Relaxed structures from a DFT study of the reaction O-W(NtBu)2(NMe2)* + H2S → O-W(NtBu)2(SH)* + HNMe2 (co-reactant's ligand exchange; following O-H* + W(NtBu)2(NMe2)2 → O-W(NtBu)2(NMe2)* + HNMe2; the grafted W is bonded to one O of the surface) on α-cristobalite SiO2(101) with 4.9 single silanols per nm²

They can include metastable forms, forms that only their symmetry keeps from distorting, and reference structures, such as a clean host or a free molecule. Many lattices were held, and may come from another functional. Learned potentials proposed many of the starting structures, and made any amorphous part.

A slab (10 C, 41 H, 3 N, 64 O, 1 S, 32 Si and 1 W atoms), relaxed in r2SCAN+rVV10 with the first 40 atoms held:
152
Lattice="12.8567 0 0 -2.0524 12.6918 0 0 0 27.5" pbc="T T F"
H 7.08 2.814 6
H 3.353 5.987 6
H -0.375 9.16 6
H 8.755 12.333 6
H 1.73 0.184 6.474
H 10.859 3.357 6.474
H 7.132 6.53 6.474
H 3.405 9.703 6.474
O 5.86 1.102 7.332
O 2.133 4.275 7.332
O 11.262 7.448 7.332
O 7.535 10.621 7.332
Si 6.589 2.542 7.355
Si 2.862 5.715 7.355
Si -0.866 8.888 7.355
Si 8.264 12.061 7.355
Si 2.254 0.295 7.843
O 9.267 0.518 7.773
Si 11.383 3.467 7.843
O 5.539 3.691 7.773
Si 7.656 6.64 7.843
O 1.812 6.864 7.773
Si 3.929 9.813 7.843
O 10.941 10.037 7.773
O 0 2.816 7.898
O 9.129 5.989 7.898
O 5.402 9.162 7.898
O 1.675 12.335 7.898
Si 5.232 0.017 8.345
O 2.383 1.84 8.29
Si 1.505 3.19 8.345
O 11.512 5.013 8.29
Si 10.634 6.363 8.345
O 7.785 8.186 8.29
Si 6.907 9.536 8.345
O 4.058 11.358 8.29
O 7.806 2.577 8.414
O 4.078 5.75 8.414
O 0.351 8.923 8.414
O 9.481 12.096 8.414
Si 10.775 11.238 8.849
Si 9.108 1.72 8.853
O 10.409 2.678 8.865
Si 5.377 4.891 8.856
O 6.681 5.846 8.866
Si 1.65 8.065 8.853
O 2.954 9.019 8.867
O -0.773 12.187 8.868
O 5.245 0.655 9.833
O 1.533 3.84 9.816
O 10.671 7 9.825
O 6.933 10.168 9.828
O 10.519 10.665 10.337
O 8.942 1.15 10.356
O 5.184 4.317 10.356
O 1.454 7.491 10.352
O 0.137 2.107 11.211
O 9.213 5.311 11.213
O 5.507 8.477 11.242
O 1.778 11.637 11.199
Si 4.61 0.368 11.292
Si 0.882 3.548 11.255
Si 10.001 6.727 11.261
Si 6.282 9.902 11.276
O -0.17 4.725 11.608
O 8.979 7.924 11.608
O 5.258 11.096 11.627
O 3.587 1.555 11.695
Si 9.423 1.354 11.892
Si 5.667 4.504 11.893
Si 1.931 7.675 11.89
Si 11.055 10.827 11.854
O -0.333 10.172 11.964
O 10.9 0.751 12.143
O 7.147 3.899 12.118
O 3.41 7.073 12.118
O 9.534 2.918 12.284
O 5.782 6.067 12.291
O 2.035 9.233 12.308
Si 1.185 10.608 12.305
O -1.655 12.379 12.28
O 5.779 0.354 12.408
Si 12.459 1.092 12.366
O 2.049 3.59 12.366
Si 8.688 4.289 12.364
O 11.157 6.728 12.395
Si 4.954 7.45 12.375
O 7.453 9.917 12.392
Si -0.38 5.859 12.746
O 8.369 0.57 12.829
Si 3.348 2.722 12.8
O 0.891 6.857 12.826
Si 8.762 9.046 12.757
O 10.042 10.037 12.844
Si 5.074 12.227 12.779
O 4.638 3.704 12.851
O 1.292 11.353 13.721
O -0.136 1.8 13.815
O 8.897 5.009 13.817
O 5.129 8.147 13.839
H 0.795 1.822 14.097
O 2.911 2.135 14.242
H 9.799 4.959 14.168
O -0.711 5.145 14.175
H 6.035 8.224 14.169
O 8.441 8.321 14.181
O 4.967 11.548 14.247
H -0.378 4.246 14.294
H 8.691 7.391 14.259
H 4.595 10.659 14.295
H 3.453 1.518 14.802
H 2.797 7.965 15.013
H 6.558 1.29 15.179
H 5.434 2.662 15.286
W 1.309 11.546 15.62
H 1.222 7.662 15.775
H 10.592 10.597 15.826
C 6.027 1.951 15.867
H -0.051 0.368 16.021
N 4.161 0.395 16.046
C 2.293 7.774 15.963
H -0.818 9.61 16.096
H 4.581 9.279 16.245
N -0.519 11.694 16.252
H 6.768 2.518 16.439
H 2.674 6.833 16.369
N 2.023 10.131 16.362
C -1.35 10.505 16.425
H 1.484 1.081 16.568
C 0.83 0.213 16.655
C 5.147 1.135 16.818
C 2.556 8.923 16.943
H 4.501 12.193 16.953
H 3.739 2.752 17.178
C 4.06 9.077 17.183
H -1.632 10.382 17.479
C 6.01 0.168 17.627
H 4.466 8.153 17.605
H 0.486 0.124 17.695
C 4.378 2.075 17.754
H 4.258 9.895 17.878
H 0.762 8.604 18.128
H 6.734 0.721 18.233
H 5.076 2.676 18.344
C 1.844 8.661 18.274
H 3.334 12.258 18.294
H 3.753 1.498 18.441
H 0.52 11.606 18.544
H 2.186 7.715 18.703
H 2.061 9.46 18.988
H 1.939 0.156 19.897
S 0.335 11.585 19.878

A slab (10 C, 41 H, 3 N, 64 O, 1 S, 32 Si and 1 W atoms), relaxed in r2SCAN+rVV10 with the first 40 atoms held:
152
Lattice="12.8567 0 0 -2.0524 12.6918 0 0 0 27.5" pbc="T T F"
H 7.08 2.814 6
H 3.353 5.987 6
H -0.375 9.16 6
H 8.755 12.333 6
H 1.73 0.184 6.474
H 10.859 3.357 6.474
H 7.132 6.53 6.474
H 3.405 9.703 6.474
O 5.86 1.102 7.332
O 2.133 4.275 7.332
O 11.262 7.448 7.332
O 7.535 10.621 7.332
Si 6.589 2.542 7.355
Si 2.862 5.715 7.355
Si -0.866 8.888 7.355
Si 8.264 12.061 7.355
Si 2.254 0.295 7.843
O 9.267 0.518 7.773
Si 11.383 3.467 7.843
O 5.539 3.691 7.773
Si 7.656 6.64 7.843
O 1.812 6.864 7.773
Si 3.929 9.813 7.843
O 10.941 10.037 7.773
O 0 2.816 7.898
O 9.129 5.989 7.898
O 5.402 9.162 7.898
O 1.675 12.335 7.898
Si 5.232 0.017 8.345
O 2.383 1.84 8.29
Si 1.505 3.19 8.345
O 11.512 5.013 8.29
Si 10.634 6.363 8.345
O 7.785 8.186 8.29
Si 6.907 9.536 8.345
O 4.058 11.358 8.29
O 7.806 2.577 8.414
O 4.078 5.75 8.414
O 0.351 8.923 8.414
O 9.481 12.096 8.414
Si 10.779 11.239 8.841
Si 9.109 1.721 8.852
O 10.409 2.678 8.864
Si 5.378 4.89 8.851
O 6.68 5.847 8.865
Si 1.65 8.067 8.86
O 2.955 9.019 8.865
O -0.773 12.192 8.869
O 5.223 0.624 9.841
O 1.538 3.844 9.819
O 10.671 7.007 9.822
O 6.921 10.166 9.832
O 5.192 4.283 10.337
O 10.545 10.642 10.321
O 8.943 1.157 10.355
O 1.455 7.524 10.372
O 0.125 2.145 11.219
O 9.2 5.333 11.208
Si 4.607 0.416 11.318
Si 0.878 3.579 11.26
Si 9.988 6.747 11.252
O 5.446 8.548 11.278
Si 6.261 9.947 11.289
O 1.781 11.688 11.394
O 3.591 1.632 11.642
O -0.168 4.764 11.6
O 8.962 7.945 11.587
O 5.286 11.182 11.633
Si 11.068 10.837 11.833
Si 9.437 1.376 11.884
Si 5.671 4.524 11.865
Si 1.928 7.703 11.915
O -0.321 10.201 12.017
O 10.91 0.767 12.132
O 7.142 3.91 12.131
O 3.396 7.071 12.132
O 5.796 6.099 12.18
O -1.645 12.4 12.221
O 9.545 2.944 12.264
O 5.806 0.485 12.398
Si 12.465 1.106 12.356
O 2.024 3.61 12.397
Si 8.685 4.305 12.359
O 11.141 6.759 12.39
Si 4.943 7.458 12.374
O 2.027 9.247 12.377
O 7.434 9.925 12.406
Si 1.183 10.626 12.467
Si -0.395 5.891 12.742
Si 8.759 9.064 12.741
O 8.403 0.6 12.841
Si 3.352 2.763 12.78
O 4.618 3.773 12.839
O 0.875 6.885 12.844
O 10.029 10.066 12.81
Si 5.066 12.305 12.782
O -0.122 1.759 13.828
O 8.902 5.023 13.813
O 5.135 8.029 13.877
O 1.21 11.255 13.944
H 0.808 1.782 14.107
H 9.811 4.985 14.149
O 2.986 2.1 14.214
O -0.751 5.178 14.167
H 8.665 7.383 14.209
H 6.021 8.293 14.154
O 8.507 8.336 14.177
H -0.525 9.198 14.162
O 4.864 11.588 14.214
H -0.371 4.306 14.328
H -1.461 11.614 14.542
H 5.733 2.496 14.612
H 3.589 1.463 14.672
H 4.122 11.901 14.759
H 7.072 1.362 14.882
C -0.552 9.054 15.239
C 6.362 2.029 15.371
H 3.197 7.872 15.37
H 0.302 8.447 15.537
H 11.37 8.535 15.484
C -1.622 11.23 15.548
H 10.287 10.682 15.567
N 4.628 0.32 15.816
H 5.021 9.719 15.848
W 1.584 11.502 15.847
H 6.942 2.821 15.855
N -0.491 10.36 15.922
H -1.667 12.066 16.247
C 5.535 1.294 16.432
C 3.043 7.818 16.448
H 3.956 2.796 16.544
N 2.474 10.155 16.485
H 2.015 7.509 16.655
H 3.717 7.057 16.851
C 4.803 9.561 16.904
H -0.57 10.199 16.924
H 5.087 12.593 16.859
C 3.336 9.175 17.099
C 4.697 2.328 17.197
H 5.443 8.76 17.285
C 6.479 0.581 17.401
H 5.033 10.476 17.452
H 5.357 3.111 17.582
H 2.415 0.743 17.708
H 7.1 1.313 17.927
H 4.19 1.868 18.046
S 0.594 12.144 17.982
H 5.906 0.011 18.138
C 2.988 9.137 18.591
H 1.939 8.865 18.736
H 3.612 8.394 19.094
H 3.158 10.112 19.053

A slab (10 C, 41 H, 3 N, 64 O, 1 S, 32 Si and 1 W atoms), relaxed in r2SCAN+rVV10 with the first 40 atoms held:
152
Lattice="12.8567 0 0 -2.0524 12.6918 0 0 0 27.5" pbc="T T F"
H 7.08 2.814 6
H 3.353 5.987 6
H -0.375 9.16 6
H 8.755 12.333 6
H 1.73 0.184 6.474
H 10.859 3.357 6.474
H 7.132 6.53 6.474
H 3.405 9.703 6.474
O 5.86 1.102 7.332
O 2.133 4.275 7.332
O 11.262 7.448 7.332
O 7.535 10.621 7.332
Si 6.589 2.542 7.355
Si 2.862 5.715 7.355
Si -0.866 8.888 7.355
Si 8.264 12.061 7.355
Si 2.254 0.295 7.843
O 9.267 0.518 7.773
Si 11.383 3.467 7.843
O 5.539 3.691 7.773
Si 7.656 6.64 7.843
O 1.812 6.864 7.773
Si 3.929 9.813 7.843
O 10.941 10.037 7.773
O 0 2.816 7.898
O 9.129 5.989 7.898
O 5.402 9.162 7.898
O 1.675 12.335 7.898
Si 5.232 0.017 8.345
O 2.383 1.84 8.29
Si 1.505 3.19 8.345
O 11.512 5.013 8.29
Si 10.634 6.363 8.345
O 7.785 8.186 8.29
Si 6.907 9.536 8.345
O 4.058 11.358 8.29
O 7.806 2.577 8.414
O 4.078 5.75 8.414
O 0.351 8.923 8.414
O 9.481 12.096 8.414
Si 10.778 11.239 8.845
Si 9.109 1.72 8.851
O 10.407 2.679 8.865
Si 5.377 4.893 8.858
O 6.682 5.846 8.866
Si 1.648 8.064 8.85
O 2.955 9.016 8.868
O -0.774 12.191 8.867
O 5.254 0.653 9.835
O 1.531 3.842 9.815
O 10.641 6.998 9.831
O 6.96 10.158 9.828
O 8.958 1.129 10.349
O 1.417 7.484 10.34
O 10.547 10.658 10.333
O 5.179 4.338 10.364
O 0.105 2.137 11.213
O 1.795 11.623 11.192
Si 4.618 0.357 11.293
Si 0.88 3.562 11.256
O 9.228 5.326 11.278
Si 10.01 6.743 11.292
O 5.513 8.482 11.251
Si 6.301 9.898 11.271
O -0.155 4.747 11.615
O 5.277 11.105 11.582
O 3.599 1.544 11.699
O 8.992 7.943 11.668
Si -1.756 10.85 11.839
Si 9.439 1.341 11.881
Si 5.667 4.51 11.902
Si 1.943 7.653 11.861
O 3.419 7.022 12.006
O -0.3 10.174 11.977
O 7.143 3.888 12.1
O 10.912 0.731 12.169
O -1.604 12.41 12.229
O 9.534 2.904 12.262
O 5.781 6.066 12.339
O 2.077 9.21 12.278
Si 1.23 10.587 12.307
O 5.784 0.326 12.418
Si 12.475 1.098 12.363
O 2.05 3.575 12.362
Si 8.681 4.272 12.389
O 11.192 6.761 12.394
Si 4.938 7.441 12.361
O 7.461 9.924 12.401
O 8.396 0.54 12.824
Si 3.351 2.713 12.8
Si -0.361 5.878 12.758
O 0.925 6.859 12.838
Si 8.805 9.102 12.783
O 10.063 10.115 12.84
Si 5.086 12.207 12.757
O 4.637 3.7 12.851
O 1.372 11.311 13.727
O -0.124 1.768 13.828
O 5.122 8.093 13.841
O 8.826 4.911 13.876
H 4.872 9.02 13.966
H 0.806 1.785 14.118
O 2.921 2.127 14.243
H 9.725 5.054 14.2
O -0.697 5.172 14.187
O 4.93 11.434 14.179
H -0.365 4.276 14.319
O 8.675 8.507 14.292
H 8.013 7.82 14.427
H 8.19 12.077 14.499
H 3.486 1.521 14.801
H 5.709 11.48 14.77
H 6.701 1.286 15.122
H 5.571 2.652 15.104
H 2.91 7.906 15.255
H 8.104 10.361 15.406
W 1.445 11.574 15.618
S 7.791 11.639 15.706
C 6.151 1.989 15.751
H 10.754 10.6 15.772
N 4.273 0.451 15.992
H -0.635 9.636 16.007
H 1.361 7.682 16.091
H 0.03 0.339 16.172
C 2.437 7.812 16.235
N -0.382 11.72 16.235
H 6.876 2.601 16.297
H 4.723 9.376 16.315
N 2.182 10.201 16.415
C -1.185 10.509 16.366
H 1.587 1.096 16.589
C 0.971 0.207 16.72
C 5.248 1.235 16.733
H 2.834 6.915 16.721
H 3.847 2.88 16.963
H 4.583 12.293 17
C 2.723 9.052 17.091
C 4.233 9.225 17.28
H -1.467 10.338 17.414
C 6.094 0.322 17.617
C 4.466 2.236 17.593
H 4.66 8.332 17.747
H 0.726 0.098 17.786
H 4.444 10.087 17.915
H 6.819 0.908 18.19
H 5.156 2.866 18.161
H 3.816 1.707 18.295
H 0.955 8.801 18.323
H 3.407 12.459 18.313
C 2.033 8.922 18.454
H 2.418 8.051 18.992
H 2.212 9.815 19.058

A slab (10 C, 41 H, 3 N, 64 O, 1 S, 32 Si and 1 W atoms), relaxed in r2SCAN+rVV10 with the first 40 atoms held:
152
Lattice="12.8567 0 0 -2.0524 12.6918 0 0 0 27.5" pbc="T T F"
H 7.08 2.814 6
H 3.353 5.987 6
H -0.375 9.16 6
H 8.755 12.333 6
H 1.73 0.184 6.474
H 10.859 3.357 6.474
H 7.132 6.53 6.474
H 3.405 9.703 6.474
O 5.86 1.102 7.332
O 2.133 4.275 7.332
O 11.262 7.448 7.332
O 7.535 10.621 7.332
Si 6.589 2.542 7.355
Si 2.862 5.715 7.355
Si -0.866 8.888 7.355
Si 8.264 12.061 7.355
Si 2.254 0.295 7.843
O 9.267 0.518 7.773
Si 11.383 3.467 7.843
O 5.539 3.691 7.773
Si 7.656 6.64 7.843
O 1.812 6.864 7.773
Si 3.929 9.813 7.843
O 10.941 10.037 7.773
O 0 2.816 7.898
O 9.129 5.989 7.898
O 5.402 9.162 7.898
O 1.675 12.335 7.898
Si 5.232 0.017 8.345
O 2.383 1.84 8.29
Si 1.505 3.19 8.345
O 11.512 5.013 8.29
Si 10.634 6.363 8.345
O 7.785 8.186 8.29
Si 6.907 9.536 8.345
O 4.058 11.358 8.29
O 7.806 2.577 8.414
O 4.078 5.75 8.414
O 0.351 8.923 8.414
O 9.481 12.096 8.414
Si 10.776 11.238 8.847
Si 9.11 1.722 8.851
O 10.408 2.681 8.864
Si 5.377 4.889 8.853
O 6.679 5.848 8.866
Si 1.651 8.065 8.854
O 2.955 9.019 8.866
O -0.774 12.189 8.868
O 5.239 0.668 9.826
O 1.522 3.842 9.816
O 10.671 7.009 9.822
O 6.918 10.16 9.834
O 5.19 4.284 10.34
O 10.529 10.662 10.336
O 8.963 1.148 10.355
O 1.458 7.487 10.352
O 0.105 2.146 11.237
O 9.19 5.345 11.209
O 1.769 11.661 11.197
Si 4.59 0.397 11.283
Si 0.87 3.577 11.26
Si 9.992 6.75 11.255
O 5.475 8.532 11.306
Si 6.263 9.946 11.292
O -0.171 4.767 11.604
O 8.974 7.958 11.594
O 5.281 11.175 11.629
O 3.566 1.587 11.673
Si 11.071 10.845 11.848
Si 9.435 1.381 11.887
Si 5.67 4.503 11.872
Si 1.934 7.689 11.889
O -0.323 10.189 11.981
O 7.148 3.898 12.123
O 3.402 7.066 12.128
O 10.899 0.76 12.193
O 9.556 2.951 12.25
O 5.792 6.075 12.207
O 2.046 9.25 12.282
Si 1.201 10.626 12.313
O -1.647 12.402 12.251
O 5.757 0.405 12.4
Si 12.465 1.108 12.385
O 2.038 3.617 12.37
Si 8.687 4.307 12.356
O 11.14 6.756 12.396
Si 4.948 7.441 12.391
O 7.453 9.96 12.4
Si -0.389 5.897 12.745
Si 8.765 9.08 12.736
O 8.373 0.623 12.835
Si 3.34 2.746 12.793
O 4.632 3.726 12.84
O 0.878 6.895 12.831
O 10.04 10.074 12.841
Si 5.053 12.297 12.785
O 1.32 11.367 13.726
O -0.117 1.775 13.848
O 8.908 5.014 13.814
O 5.135 8.013 13.898
H 0.816 1.795 14.127
O 2.916 2.152 14.234
H 9.815 4.967 14.151
O -0.736 5.186 14.172
H 6.04 8.171 14.195
O 8.455 8.365 14.174
O 4.83 11.641 14.243
H -0.333 4.326 14.343
H 8.718 7.44 14.266
H 8.183 11.902 14.455
H 3.481 1.557 14.807
H 5.629 11.492 14.78
H 2.774 8.02 15.072
H 6.62 1.42 15.154
H 5.475 2.772 15.244
H 8.055 10.258 15.484
W 1.407 11.62 15.62
S 7.769 11.557 15.686
C 6.078 2.078 15.836
H 10.711 10.639 15.856
N 4.234 0.493 16.016
H 1.281 7.746 15.997
H 4.633 9.429 16.047
C 2.365 7.864 16.072
H -0.671 9.675 16.069
H -0.002 0.384 16.222
N -0.415 11.76 16.261
H 6.807 2.664 16.405
N 2.136 10.234 16.395
C -1.213 10.552 16.428
H 2.79 6.939 16.475
H 1.565 1.138 16.605
C 0.949 0.251 16.752
C 5.203 1.255 16.787
H 4.575 12.331 16.949
C 2.72 9.054 16.973
C 4.241 9.22 17.044
H 3.777 2.859 17.123
H 4.704 8.302 17.419
H -1.473 10.396 17.485
C 6.077 0.311 17.612
C 4.416 2.193 17.71
H 4.506 10.044 17.712
H 0.725 0.149 17.824
H 6.793 0.88 18.212
H 5.102 2.805 18.303
H 1.052 8.736 18.325
H 3.408 12.395 18.28
H 3.784 1.616 18.391
C 2.138 8.853 18.376
H 2.564 7.958 18.837
H 2.364 9.715 19.009

A slab (10 C, 41 H, 3 N, 64 O, 1 S, 32 Si and 1 W atoms), relaxed in r2SCAN+rVV10 with the first 40 atoms held:
152
Lattice="12.8567 0 0 -2.0524 12.6918 0 0 0 27.5" pbc="T T F"
H 7.08 2.814 6
H 3.353 5.987 6
H -0.375 9.16 6
H 8.755 12.333 6
H 1.73 0.184 6.474
H 10.859 3.357 6.474
H 7.132 6.53 6.474
H 3.405 9.703 6.474
O 5.86 1.102 7.332
O 2.133 4.275 7.332
O 11.262 7.448 7.332
O 7.535 10.621 7.332
Si 6.589 2.542 7.355
Si 2.862 5.715 7.355
Si -0.866 8.888 7.355
Si 8.264 12.061 7.355
Si 2.254 0.295 7.843
O 9.267 0.518 7.773
Si 11.383 3.467 7.843
O 5.539 3.691 7.773
Si 7.656 6.64 7.843
O 1.812 6.864 7.773
Si 3.929 9.813 7.843
O 10.941 10.037 7.773
O 0 2.816 7.898
O 9.129 5.989 7.898
O 5.402 9.162 7.898
O 1.675 12.335 7.898
Si 5.232 0.017 8.345
O 2.383 1.84 8.29
Si 1.505 3.19 8.345
O 11.512 5.013 8.29
Si 10.634 6.363 8.345
O 7.785 8.186 8.29
Si 6.907 9.536 8.345
O 4.058 11.358 8.29
O 7.806 2.577 8.414
O 4.078 5.75 8.414
O 0.351 8.923 8.414
O 9.481 12.096 8.414
Si 10.774 11.236 8.849
Si 9.109 1.721 8.852
O 10.409 2.679 8.865
Si 5.378 4.892 8.855
O 6.682 5.847 8.865
Si 1.651 8.066 8.853
O 2.955 9.02 8.866
O -0.775 12.188 8.868
O 5.242 0.661 9.831
O 1.519 3.831 9.822
O 10.665 7.003 9.825
O 6.943 10.172 9.824
O 10.518 10.651 10.332
O 8.949 1.146 10.355
O 5.186 4.324 10.357
O 1.46 7.492 10.353
O 0.104 2.131 11.247
O 9.213 5.32 11.223
O 5.504 8.481 11.227
O 1.746 11.655 11.179
Si 4.589 0.378 11.284
Si 0.868 3.563 11.268
Si 9.992 6.741 11.262
Si 6.277 9.906 11.263
O -0.167 4.754 11.616
O 8.965 7.938 11.602
O 5.242 11.1 11.589
O 3.582 1.577 11.687
Si 9.413 1.356 11.893
Si 5.665 4.518 11.894
Si 1.932 7.695 11.89
Si 11.047 10.819 11.851
O -0.34 10.17 11.974
O 7.142 3.912 12.127
O 3.409 7.092 12.13
O 10.884 0.749 12.181
O 9.521 2.919 12.285
O 5.78 6.081 12.293
O 2.04 9.257 12.289
Si 1.177 10.625 12.299
O -1.665 12.378 12.25
O 5.756 0.345 12.405
Si 12.45 1.086 12.384
O 2.037 3.598 12.376
Si 8.685 4.296 12.371
O 11.149 6.755 12.394
Si 4.956 7.465 12.373
O 7.437 9.935 12.39
Si -0.385 5.893 12.749
Si 5.055 12.22 12.746
O 8.348 0.566 12.816
Si 3.344 2.736 12.803
O 4.629 3.725 12.848
O 0.887 6.889 12.829
Si 8.744 9.056 12.758
O 10.029 10.038 12.842
O 1.3 11.379 13.706
O 8.9 5.009 13.827
O 5.151 8.182 13.827
O -0.143 1.738 13.857
H 0.785 1.751 14.146
O 2.934 2.144 14.248
H 9.801 4.956 14.179
O -0.728 5.196 14.183
H 6.062 8.226 14.156
O 8.396 8.317 14.167
H 4.673 10.589 14.234
O 4.968 11.508 14.206
H 8.677 7.396 14.256
H -0.316 4.345 14.37
H 10.544 0.206 14.764
H 3.521 1.559 14.807
H 6.762 1.279 15.026
H 5.641 2.655 15.088
H 2.851 7.979 15.102
H 6.872 11.948 15.257
W 1.417 11.64 15.598
C 6.24 1.968 15.692
H 1.234 7.77 15.805
H 10.671 10.881 15.819
H -0.764 9.827 15.928
S 8.035 12.263 15.853
N 4.33 0.473 15.964
C 2.3 7.842 16.035
H 6.993 2.551 16.229
H 0.109 0.589 16.334
N 2.123 10.223 16.345
N -0.382 11.876 16.264
H 4.635 9.254 16.359
C -1.249 10.705 16.361
H 2.623 6.901 16.489
H 1.722 1.231 16.728
C 5.367 1.194 16.686
C 1.059 0.373 16.838
H 4.644 12.189 16.811
C 2.572 9.014 16.985
H 4.035 2.871 17.057
C 4.071 9.108 17.284
H -1.494 10.486 17.41
C 6.229 0.218 17.485
C 4.661 2.178 17.627
H 4.42 8.185 17.754
H 0.845 0.22 17.905
H 7.015 0.755 18.023
H 4.28 9.944 17.955
H 0.713 8.765 18.077
H 5.399 2.76 18.186
H 3.563 12.363 18.206
H 4.028 1.639 18.337
C 1.784 8.835 18.288
H 2.098 7.921 18.799
H 1.951 9.685 18.954

A slab (10 C, 41 H, 3 N, 64 O, 1 S, 32 Si and 1 W atoms), relaxed in r2SCAN+rVV10 with the first 40 atoms held:
152
Lattice="12.8567 0 0 -2.0524 12.6918 0 0 0 27.5" pbc="T T F"
H 7.08 2.814 6
H 3.353 5.987 6
H -0.375 9.16 6
H 8.755 12.333 6
H 1.73 0.184 6.474
H 10.859 3.357 6.474
H 7.132 6.53 6.474
H 3.405 9.703 6.474
O 5.86 1.102 7.332
O 2.133 4.275 7.332
O 11.262 7.448 7.332
O 7.535 10.621 7.332
Si 6.589 2.542 7.355
Si 2.862 5.715 7.355
Si -0.866 8.888 7.355
Si 8.264 12.061 7.355
Si 2.254 0.294 7.843
O 9.266 0.518 7.774
Si 11.383 3.467 7.843
O 5.539 3.691 7.774
Si 7.656 6.64 7.843
O 1.812 6.864 7.774
Si 3.929 9.813 7.843
O 10.942 10.037 7.774
O 0 2.816 7.898
O 9.129 5.989 7.898
O 5.402 9.162 7.898
O 1.675 12.335 7.898
Si 5.232 0.017 8.345
O 2.383 1.84 8.29
Si 1.505 3.19 8.345
O 11.512 5.013 8.29
Si 10.634 6.363 8.345
O 7.785 8.186 8.29
Si 6.907 9.536 8.345
O 4.058 11.358 8.29
O 7.806 2.577 8.414
O 4.078 5.75 8.414
O 0.351 8.923 8.414
O 9.48 12.096 8.414
Si 10.773 11.236 8.845
Si 9.107 1.719 8.854
O 10.409 2.676 8.866
Si 5.38 4.893 8.854
O 6.681 5.849 8.867
Si 1.651 8.067 8.855
O 2.956 9.02 8.867
O -0.775 12.187 8.869
O 5.256 0.656 9.832
O 1.5 3.825 9.83
O 10.669 7.015 9.816
O 6.953 10.177 9.822
O 10.511 10.633 10.318
O 8.929 1.14 10.351
O 5.203 4.322 10.358
O 1.468 7.51 10.365
O 9.265 5.299 11.22
O 5.521 8.482 11.219
O 1.766 11.655 11.195
Si 4.618 0.373 11.29
O 0.123 2.145 11.308
Si 0.883 3.577 11.3
Si 10.014 6.735 11.255
Si 6.294 9.907 11.262
O 8.963 7.912 11.602
O 5.262 11.097 11.599
O 3.611 1.575 11.686
O -0.13 4.778 11.678
Si 11.06 10.803 11.827
Si 9.425 1.328 11.883
Si 5.708 4.521 11.886
Si 1.955 7.715 11.897
O -0.327 10.147 11.935
O 10.894 0.698 12.11
O 7.186 3.919 12.116
O 3.43 7.1 12.13
O -1.641 12.361 12.217
O 9.555 2.89 12.276
O 5.807 6.084 12.284
O 2.063 9.274 12.313
Si 1.173 10.627 12.301
O 5.78 0.344 12.413
Si 12.444 1.052 12.387
O 2.09 3.613 12.373
Si 8.736 4.275 12.368
O 11.177 6.783 12.374
Si 4.981 7.466 12.365
O 7.455 9.921 12.39
Si 8.762 9.041 12.747
O 8.366 0.555 12.827
Si 3.393 2.745 12.783
O 4.681 3.726 12.849
Si -0.366 5.938 12.791
O 10.05 10.021 12.828
Si 5.075 12.208 12.768
O 0.926 6.918 12.861
O 1.219 11.388 13.711
O 8.96 4.98 13.825
O 5.174 8.174 13.824
O -0.212 1.621 13.895
H 0.705 1.679 14.198
O 3.008 2.168 14.248
H 9.861 4.922 14.179
O -0.752 5.333 14.242
H 6.082 8.213 14.158
O 8.431 8.324 14.173
H 4.747 10.543 14.218
O 4.949 11.487 14.214
H 8.737 7.415 14.281
H 3.586 1.569 14.808
H -0.041 4.985 14.816
H 6.627 1.324 15.054
H 2.451 5.598 15.339
H 5.576 2.716 15.386
H 2.335 3.649 15.369
H -1.323 10.389 15.477
H 10.31 11.661 15.536
H 3.152 8.314 15.562
W 1.165 11.742 15.588
C 6.178 1.926 15.846
H 0.661 7.88 15.764
N 4.248 0.451 15.999
C -1.662 11.261 16.045
S 1.822 4.677 16.087
N -0.623 12.285 16.104
H 0.083 1.173 16.424
H 6.983 2.401 16.413
N 1.598 10.285 16.453
C 3.193 8.487 16.641
H 4.591 12.033 16.632
C 5.326 1.05 16.77
H 1.784 1.528 16.831
C 0.722 8.076 16.839
H 4.006 9.19 16.841
C 1.006 0.765 16.854
H 3.42 7.539 17.14
C 1.863 9.054 17.145
H 10.905 10.927 17.051
H -0.234 8.491 17.169
H 4.053 2.695 17.412
H 0.883 7.128 17.36
C 4.135 12.652 17.407
H 0.804 0.503 17.903
C 4.682 1.918 17.857
H 6.98 0.412 18.01
H 3.522 12.017 18.051
H 4.063 1.305 18.519
H 5.456 2.407 18.455
C 1.933 9.32 18.651
H 2.752 10.004 18.882
H 0.998 9.764 19.003
H 2.1 8.384 19.192
